Calculations on Mg4S3Te (space group Pm) with GGA-PBEsol yield a VRH shear modulus G of 15.42 GPa, a VRH-averaged elastic modulus E of 41.93 GPa, a Γ-point frequency of the computational cell's topmost phonon branch of 367.3 cm-1, a νH of 0.359, an aggregate compressional wave velocity VP of 5.116 km s⁻¹ and a S-wave velocity of the polycrystalline material of 2.397 km s⁻¹.